* Si(111), with one H on each top Si atom, etch step (*Si)3Si(CH3) + HF(g) → (*Si)2SiF(CH3) + *SiH (HF breaking the Si-Si back bond), 1.15 nm² cell: r2SCAN+rVV10 Δμ$_z$ per cell (TS − initial surface, z pointing out of the surface) -0.16 e Å, q$_{Hirshfeld}$(reacting F, TS) -0.20 e, q$_{Hirshfeld}$(reacting H, TS) -0.01 e, out-of-plane dipole change per cell with the reaction products still adsorbed (relative to the surface before reaction, positive outwards) -0.06 e Å
* (100) surface of Si$_{0.5}$Ge$_{0.5}$ in the 2×1 reconstruction with one F at each end of every dimer, etch step F2(g) → F (on a further Ge and a further Ge) + F (on the site's own Ge), with the surface's Ge-Ge and Ge-F parted, and Ge-F formed (the first reaction of F2 near the Ge-Ge back bond of (*Ge)(*Si)GeF2; once the site has reacted with 1 F2), at a site with one Ge that starts bonded to F at 1.72, F at 1.78, Si at 2.40 and Ge at 2.43 Å, 1.22 nm² cell: r2SCAN+rVV10 (remark: one random arrangement of the alloy) out-of-plane dipole change per cell with the reaction products still adsorbed (relative to the surface before reaction, positive outwards) -0.15 e Å
* Ge(100)-(2×1), with one OH and one H on each dimer, and every OH on the same side of the row, etch step (*Ge)2(*GeH)Ge(OH) + HF(g) → (*Ge)2(*GeH)GeF + H2O(g) (HF replacing OH), at the Ge that starts bonded to O at 1.80, Ge at 2.44, Ge at 2.45 and Ge at 2.52 Å, whose 1.80 Å bond breaks, 1.28 nm² cell: r2SCAN+rVV10 Δμ$_z$ per cell (TS − initial surface, z pointing out of the surface) -0.01 e Å, q$_{Hirshfeld}$(reacting Ge, TS) 0.20 e, q$_{Hirshfeld}$(reacting O, TS) -0.18 e, q$_{Hirshfeld}$(reacting F, TS) -0.30 e, q$_{Hirshfeld}$(reacting H, TS) 0.12 e, post-reaction outward dipole of the simulation cell minus that of the pre-reaction surface (any gas-phase product excluded) -0.19 e Å
* hydroxylated α-cristobalite SiO$_2$(101) (single silanols, 4.9 OH/nm²), reaction In-O-H* + GaMe3 → In-O-GaMe2* + CH4 (next cycle's ligand exchange; following O-H* + InMe3 → O-InMe2* + CH4 and then O-InMe2* + H2O → O-InMe(OH)* + CH4 and then O-InMe(OH)* + H2O → O-In(OH)2* + CH4; the grafted In is bonded to one O and one OH of the surface), lateral cell size 1.63 nm²: r2SCAN+rVV10 (remark: the saddle covers only a later part of the step; the starting surface has a lower form) change in the supercell dipole moment along the outward surface normal from the pre-reaction surface to the TS -0.09 e Å